First-principles data

With r²SCAN, we obtain for Zr3Pt3ZnIn2 (Amm2, orthorhombic) a number of electrons in occupied 5s states per In atom of 1.2, a band center ε_5s − E_F of occupied In states of -6.33 eV, a number of electrons in occupied 5p states per In atom of 2.5 and a band center ε_5p − E_F of occupied In states of -3.06 eV.

Calculations on Ba2CrAmO6 (Fm-3m, cubic) with r2SCAN+U yield a number of electrons in occupied 5f states per Am atom of 5.8, a VBM-referenced center of mass of the occupied Am 5f partial DOS of -1.73 eV, a number of electrons in occupied 2p states per O atom of 4.9 and a VBM-referenced center of mass of the occupied O 2p partial DOS of -2.66 eV.

Calculations on OsOF5 (Pna2_1, orthorhombic) with r2SCAN+rVV10 yield a number of electrons in occupied 5d states per Os atom of 4.6, a VBM-referenced center of mass of the occupied Os 5d partial DOS of -6.44 eV, a number of electrons in occupied 2p states per O atom of 4.2, a VBM-referenced center of mass of the occupied O 2p partial DOS of -4.16 eV, a number of electrons in occupied 2p states per F atom of 5.4 and a VBM-referenced center of mass of the occupied F 2p partial DOS of -3.65 eV.

With r²SCAN, we obtain for MnGeOTe (P2_1/m, monoclinic) a number of electrons in occupied 3d states per Mn atom of 5.5, a VBM-referenced center of mass of the occupied Mn 3d partial DOS of -3.38 eV, a number of electrons in occupied 4s states per Ge atom of 1.5, a VBM-referenced center of mass of the occupied Ge 4s partial DOS of -6.91 eV, a number of electrons in occupied 4p states per Ge atom of 1.4 and a VBM-referenced center of mass of the occupied Ge 4p partial DOS of -4.78 eV.

With r²SCAN, we obtain for Sr3AlSbO7 (I4mm, tetragonal) a number of electrons in occupied 2p states per O atom of 5.2 and a VBM-referenced center of mass of the occupied O 2p partial DOS of -2.83 eV.

Calculations on TiOsP (P-62m, hexagonal) with r²SCAN yield a number of electrons in occupied 3d states per Ti atom of 3.0, a band center ε_3d − E_F of occupied Ti states of -2.56 eV, a number of electrons in occupied 5d states per Os atom of 7.0, a band center ε_5d − E_F of occupied Os states of -3.42 eV, a number of electrons in occupied 3p states per P atom of 3.6 and a band center ε_3p − E_F of occupied P states of -5.67 eV.

With r²SCAN, we obtain for ScZrNiSi2 (C2/m, monoclinic) a number of electrons in occupied 3d states per Sc atom of 1.9, a band center ε_3d − E_F of occupied Sc states of -2.19 eV, a number of electrons in occupied 4d states per Zr atom of 3.2, a band center ε_4d − E_F of occupied Zr states of -1.89 eV, a number of electrons in occupied 3d states per Ni atom of 8.9 and a band center ε_3d − E_F of occupied Ni states of -2.35 eV.

With r²SCAN, we obtain for AgPd3Se6 (P2_1/m, monoclinic) a number of electrons in occupied 4d states per Ag atom of 9.8, a band center ε_4d − E_F of occupied Ag states of -3.65 eV, a number of electrons in occupied 4d states per Pd atom of 8.8, a band center ε_4d − E_F of occupied Pd states of -3.37 eV, a number of electrons in occupied 4p states per Se atom of 4.3 and a band center ε_4p − E_F of occupied Se states of -3.35 eV.

Calculations on Cs2Cu2TiS4 (P4_2/mcm, tetragonal) with r2SCAN+rVV10 yield a number of electrons in occupied 3p states per S atom of 4.9 and a VBM-referenced center of mass of the occupied S 3p partial DOS of -2.93 eV.

With r2SCAN+rVV10, we obtain for C2H7GdO8S (P-1, triclinic) a number of electrons in occupied 5d states per Gd atom of 1.1, a VBM-referenced center of mass of the occupied Gd 5d partial DOS of -3.78 eV, a number of electrons in occupied 4f states per Gd atom of 7.0, a VBM-referenced center of mass of the occupied Gd 4f partial DOS of -2.31 eV, a number of electrons in occupied 1s states per H atom of 0.5 and a VBM-referenced center of mass of the occupied H 1s partial DOS of -5.12 eV.

Calculations on Sc2Mg3Pt4 (C2/m, monoclinic) with r²SCAN yield a number of electrons in occupied 3d states per Sc atom of 1.9, a band center ε_3d − E_F of occupied Sc states of -2.88 eV, a number of electrons in occupied 5d states per Pt atom of 9.2 and a band center ε_5d − E_F of occupied Pt states of -3.61 eV.

With r²SCAN, we obtain for Hf4NiSi (I422) a number of electrons in occupied 5d states per Hf atom of 3.1, a band center ε_5d − E_F of occupied Hf states of -1.75 eV, a number of electrons in occupied 3d states per Ni atom of 8.8, a band center ε_3d − E_F of occupied Ni states of -2.36 eV, a number of electrons in occupied 3p states per Si atom of 3.1 and a band center ε_3p − E_F of occupied Si states of -3.23 eV.

With r2SCAN+rVV10, we obtain for Rb4LaY3Te8 (R-3m, rhombohedral) a number of electrons in occupied 4p states per Rb atom of 6.0, a VBM-referenced center of mass of the occupied Rb 4p partial DOS of -11.06 eV, a number of electrons in occupied 5d states per La atom of 1.8, a number of electrons in occupied 4f states per La atom of 0.2, a VBM-referenced center of mass of the occupied La 4f partial DOS of -0.89 eV and a number of electrons in occupied 4d states per Y atom of 1.8.

With r²SCAN, we obtain for Na2HgO2 (I4/mmm, tetragonal) a number of electrons in occupied 5d states per Hg atom of 9.6, a VBM-referenced center of mass of the occupied Hg 5d partial DOS of -6.64 eV, a number of electrons in occupied 2p states per O atom of 5.2 and a VBM-referenced center of mass of the occupied O 2p partial DOS of -1.46 eV.

With r2SCAN+U, we obtain for Sr2Cu2CoAlO7 (Ima2, orthorhombic) a number of electrons in occupied 3d states per Cu atom of 9.2, a VBM-referenced center of mass of the occupied Cu 3d partial DOS of -3.86 eV, a number of electrons in occupied 3d states per Co atom of 6.9, a VBM-referenced center of mass of the occupied Co 3d partial DOS of -4.44 eV, a number of electrons in occupied 3p states per Al atom of 0.7 and a VBM-referenced center of mass of the occupied Al 3p partial DOS of -4.48 eV.

With r²SCAN, we obtain for RbKRuO4 (P2_1/m, monoclinic) a number of electrons in occupied 4p states per Rb atom of 6.0, a VBM-referenced center of mass of the occupied Rb 4p partial DOS of -10.51 eV, a number of electrons in occupied 3p states per K atom of 6.0, a VBM-referenced center of mass of the occupied K 3p partial DOS of -13.23 eV, a number of electrons in occupied 4d states per Ru atom of 5.4 and a VBM-referenced center of mass of the occupied Ru 4d partial DOS of -5.71 eV.